DFT results

CH3N(CH2)NH adsorbed on Pt(111) by r2SCAN+rVV10//rev-vdW-DF2 (remark: the same calculation in rev-vdW-DF2 missed its lab check) -> ΔE_form with CH4, NH3 and H2 gases as the energy reference 2.58 eV
OSG (SiCOH) with one methyl group per three Si atoms (modeled as Si30C10O55H30), reaction Si-O + CH3OH → Si-OCH3 + H-O of one molecule with one Si-O bond, local geometry of one site selected for a low transition state: Si–O 1.62 Å, Si–O–Si 122°, 4 O nearest neighbours at the attacked Si, 2 Si at the leaving O by r2SCAN on r2SCAN+rVV10 geometries (remark: the same calculation in r2SCAN+rVV10 missed its lab check on reaction energies; the glass is a bond-switching model) -> product-state energy with the free molecule plus empty glass as the zero of energy (negative = more stable) -0.02 eV